{"compound": "interstitial B at the coincidence heterointerface joining Al-terminated θ-phase CuAl₂(001) to Ta-terminated WC-structured TaN(0001)", "system": "lowest-energy site, one solute atom per 1.08 nm², 3:15 surface unit cell match, twist angle 15°, TaN strain 0.1% and -3.7%", "method": "r²SCAN", "remark": "an idealized interface, with no sites tried inside the TaN", "shortest B-Cu distance from the solute [Å]": 2.00, "shortest B-Al distance from the solute [Å]": 2.11, "q_Bader of the B solute [e]": -2.25, "boron solute atomic volume from Voronoi analysis [Å3]": 10.9}